1. CaIrB (space group C2/m), (100) surface plane, thickness t = 10.5 Å: PET-OMAD-S (machine-learned potential) surface energy 1.94 J/m2
2. In2HfSiO7 (space group Cm), (010) surface plane, thickness t = 13.2 Å: SevenNet-l3i5+D3(BJ) (machine-learned potential) surface energy 1.18 J/m2
3. SrPbSe2 (space group P4/mmm), (110) surface plane, thickness t = 15.4 Å: vdW-DF3-opt2 (remark: doubtful: it includes the strain energy of another functional's geometry) surface energy 0.33 J/m2
4. ZrCoNiSn (space group F-43m), (110) surface, 11.0 Å film: LDA (remark: doubtful: it includes the strain energy of another functional's geometry) surface energy 1.74 J/m2
5. CsClF6 (space group R-3m), (11-20) surface plane, thickness t = 14.3 Å: r²SCAN surface energy 0.13 J/m2
6. Ca2MgCu4 (space group I4/mcm), (101) surface plane, thickness t = 15.0 Å: GGA-PBEsol surface energy 0.95 J/m2
7. YAlSi (space group I41md), (110) surface, 7.2 Å film: LDA surface energy 1.36 J/m2
8. LaOH (space group F-43m), (110) surface plane, thickness t = 6.0 Å: SevenNet-l3i5 (machine-learned potential) surface energy 0.73 J/m2
9. NbAuAl (space group P-6m2), (11-20) surface plane, thickness t = 8.7 Å: GGA-PBEsol surface energy 1.81 J/m2
10. Sc4Ga2O (space group I4/mmm), (100) surface plane, thickness t = 8.4 Å: r²SCAN surface energy 1.45 J/m2
11. PtNi3 (space group R-3m), (10-10) surface, 6.0 Å film: HSE06 (remark: doubtful: it includes the strain energy of another functional's geometry) surface energy 1.77 J/m2
12. Nb6Ru7 (space group R-3m), (10-11) surface, 13.1 Å film: HSE06 (remark: doubtful: it includes the strain energy of another functional's geometry) surface energy 2.45 J/m2